First-principles data

According to revTPSS, a Ta atom occupying a Pt lattice site in fluorite-type PtSn2 (1 in every 8 substituted) (remark: doubtful: it includes the strain energy of another functional's geometry) has a ΔE_sub of 2.78 eV.

According to HSE06, Bi1 In1 Se3 (010) (Pnma, No. 62) (8.2 Å thick layer) has a mean nearest-neighbor separation of 2.628 Å, a slab thickness between the outermost nuclei of 7.570 Å and a minimum atomic pair distance r_min of 2.539 Å.

According to LDA, the (110) surface of tetrataenite (FeNi) (5.2 Å thick layer) (remark: doubtful: it includes the strain energy of another functional's geometry) has an E_surf of 3.36 J/m².

At the AM05 level, a Ta atom occupying a Ga lattice site in Cr2GaC MAX phase (1 in every 8 substituted) shows an electronic density of states near the Fermi level (within about 0.4 eV) of 0.853 states/eV per atom, a net spin magnetization integrated over the cell of 0.010 Bohr magnetons and a maximum site-projected spin moment of 0.093 Bohr magnetons.